{"formula": "SrAlSi", "sg": "P-6m2", "case": "Ga substituting for Si, 1 in 8", "xc": "PET-OMat-S (machine-learned potential)", "substitution energy [eV]": -0.06}